First-principles data

* Se2 Sn1 Te2 Zr1 [Cm], (100) in-plane biaxial strain of -1.2%: HSE06+D3(BJ) calculated bandgap 0.00 eV
* Ag1 Ba2 O4 Y1 [P4/mmm]: HSE average volume per atom 20.1 A^3/atom
* Co2 Cr1 Te4 [C2/m], using the CrRh2Te4 cell parameters: HSE calculated bandgap 0.00 eV
* Cd1 I6 Mg2 [C2/m], under an applied pressure of 8 GPa: HSE06+D3 cell length a 16.89 angstrom, b-axis length 3.927 angstrom, c lattice constant 7.751 angstrom, crystal density 6.092 g/cm^3, mean distance to the closest neighbouring atom 2.807 angstrom, d_min(Mg–first shell) 2.798 angstrom
* Ge1 Mo1 Si1 Ta1 Ti2 [Pm], +2.4% [001]/[010] shear strain: MS0 mean density of states in a window of roughly ±0.4 eV centred on EF 0.642 states/eV per atom
* HfTe [P63/mmc]: r²SCAN formation energy per atom -0.66 eV per atom
* Br2 I2 Li2 Zn1 [P1]: SG4 calculated direct band gap 3.460 eV
* In1 Mg3 Sn4 [Pmmm]: r²SCAN formation energy per atom -0.02 eV per atom